Crystal & System & Functional & Remark & Maximum Sc-C bond length within the adsorbate [Å] & Longest intra-adsorbate C-C bond length [Å] & Maximum C-H bond length within the adsorbate [Å] & Length of the Sc–H bond in the adsorbed state [Å] \\
\hline
Sc(Me-amd)Cp2 adsorbed on Al/Sc-terminated Al3Sc(111) precovered with 10.3 Sc per nm² & 2.03 nm² cell, Me-amd: N,N'-dimethylacetamidinate & rev-vdW-DF2 & the program warned about an electronic state; an adsorbate's ring lies on the surface, and has nearly left its metal; an adsorbed state may be short-lived; it may split as it lands & 2.79 & 1.52 & 1.24 & 2.21 \\